MoSSe, sheet
functional: HSE06@PBE
remark: doubtful
ionization energy: 6.2 eV

ordered InTe0.5Se0.25S0.25 [P3m1], ordered P3m1 structure with 0% unlike-atom pairs
functional: PBE+D3(BJ)
calculated band gap: 0.2 eV